With DFT-PBEsol, we obtain for a (10-10) slab of Hf$_2$CrB$_6$ (P6/mmm) (4.6 Å film) a mean distance to the nearest neighbour of 1.918 Å, a distance between the film's outermost nuclei of 3.136 Å and a shortest distance between two atoms of 1.635 Å.
Calculations on a (11-20) slab of TaNiGa (P-6m2) (10.3 Å film) with DFT-r2SCAN yield a mean distance to the nearest neighbour of 2.479 Å, a distance between the film's outermost nuclei of 8.772 Å and a shortest distance between two atoms of 2.286 Å.
With DFT-HSE06, we obtain for the (010) surface of YGe2NbO6 (Amm2) (9.3 Å film) a mean distance to the nearest neighbour of 1.891 Å, a distance between the film's outermost nuclei of 8.817 Å and a shortest distance between two atoms of 1.714 Å.
With DFT-r2SCAN, we obtain for a (100) slab of HfAsP (P4/nmm) (10.7 Å film) a mean distance to the nearest neighbour of 2.623 Å, a distance between the film's outermost nuclei of 9.216 Å and a shortest distance between two atoms of 2.443 Å.
With DFT-r2SCAN, we obtain for a (10-11) slab of Ta$_3$C$_2$ (R-3c) (9.0 Å film) a mean distance to the nearest neighbour of 2.119 Å, a distance between the film's outermost nuclei of 7.881 Å and a shortest distance between two atoms of 2.039 Å.
Calculations on a (10-10) slab of TiNbSi (P-62m) (11.7 Å film) with DFT-r2SCAN yield a mean distance to the nearest neighbour of 2.571 Å, a distance between the film's outermost nuclei of 10.25 Å and a shortest distance between two atoms of 2.495 Å.
Calculations on a (100) slab of RhCo$_2$Pt (I-4m2) (3.7 Å film) with DFT-r2SCAN yield a mean distance to the nearest neighbour of 2.468 Å, a distance between the film's outermost nuclei of 1.939 Å and a shortest distance between two atoms of 2.425 Å.
Calculations on a (101) slab of ε-dititanium nitride (P4$_2$/mnm) (7.7 Å film) with DFT-r2SCAN yield a mean distance to the nearest neighbour of 2.026 Å, a distance between the film's outermost nuclei of 6.139 Å and a shortest distance between two atoms of 1.996 Å.